Computed values

Within r2SCAN, SiC in P6₃mc (WZ, [21̄1̄0] tension, other σij = 0) is found to have a lateral strain ε_lat parallel to [0001] at 15% axial extension of -1.1 %, a lateral strain ε_lat parallel to [0001] at 17.5% axial extension of -1.2 %, a lateral strain ε_lat parallel to [0001] at 20% axial extension of -1.4 %, a lateral strain ε_lat parallel to [0001] at 22.5% axial extension of -1.6 %, a lateral strain ε_lat parallel to [0001] at 25% axial extension of -1.8 % and a lateral strain ε_lat parallel to [0001] at 27.5% axial extension of -2.1 %.
Within r2SCAN, an ordered alloy with Sn substituting for 1 of 8 Al atoms in AlN in P6₃mc (wurtzite structure, neutral Al₇SnN₈ supercell, space group Cm, uniaxial tension along [0001], all other stress components relaxed) (remark: the cell distorts with no load, and only one orientation of that was followed) is found to have a lateral strain ε_lat parallel to [1̄21̄0] at 11.9% axial extension of -1.1 % and a lateral strain ε_lat parallel to [1̄21̄0] at 12.5% axial extension of -1.1 %.